aqueous species CrO(O₂)₂(OH)⁻, roughly pentagonal pyramidal, singlet, ligand bound by 4 O; ligand, in any protonation state: peroxide | ωB97M-V/SMD//B3LYP-D4 with no outer waters | lowest Wiberg bond order from Cr to the ligand's O 0.67 | highest Wiberg bond order from Cr to the ligand's O 0.71 | Cr–O(oxo) Wiberg bond order 1.97 | Cr–OH Wiberg bond index 0.61